DFT results

Calculations on the (11-20) surface of MgYAu2Zn2 (space group P-3m1) (8.9 Å film) with PBEsol yield a work function of 4.21 eV. With HISS, we obtain for the (11-20) surface of Zr2Se (space group No. 194) (5.2 Å slab) a work function of 3.53 eV. Calculations on the (100) surface of Ni2Fe3Mn2 (space group No. 12) (14.8 Å slab) with PBEsol (remark: not the ground state; doubtful) yield a work function of 4.63 eV. With r2SCAN, we obtain for a film, in (100) orientation, of ZnAgHf (≈8-Å-thick layer with the outermost Ag substituted by Au, indices in the ordered crystal's lattice basis) a work function of 3.99 eV. With r2SCAN, we obtain for the (0001) surface of Zr3N2 (space group R-3c) (10.4 Å film) a work function of 4.51 eV. Calculations on the (010) surface of ZnAgAu6Ba2 (space group No. 12) (13.8 Å slab) with PBEsol yield a work function of 4.09 eV. Calculations on the (110) surface of Pd4TaMg3 (space group No. 123) (8.3 Å slab) with HSE06 yield a work function of 4.05 eV. Calculations on the (110) surface of Al3RhRu2 (space group No. 123) (4.2 Å slab) with HISS+SOC yield a work function of 4.80 eV. Calculations on the (110) surface of Cu4Ni (space group No. 87) (7.9 Å slab) with r2SCAN+rVV10 yield a work function of 4.52 eV. With HSE06, we obtain for the (110) surface of AgAuSc (space group No. 123) (5.0 Å slab) a work function of 3.76 eV. With r2SCAN, we obtain for the (11-20) surface of CuLuSi (space group No. 194) (8.1 Å slab) a work function of 3.91 eV. Calculations on the (110) surface of Zn2TiMg (space group No. 225) (8.9 Å slab) with r2SCAN+D3(BJ) yield a work function of 4.43 eV.